Computed values

r²SCAN+rVV10 run on hydroxylated m-ZrO₂(-111) at a bridging OH coverage of 4.5 nm⁻², Cl atom (bonded to Zr of the surface; accepting an H bond from O) of reacted HfCp2Cl2 (split into C10H10ClHf (on O) and Cl (on Zr)), coverage = 0.75/nm2 (remark: other products may be lower) finished: adsorbate–surface Cl–Zr bond length = 2.56 Å, H-bond distance as acceptor, measured to the H on the donor O = 2.41 Å, height above the topmost non-hydrogen atom of the adsorbate-free surface = 0.9 Å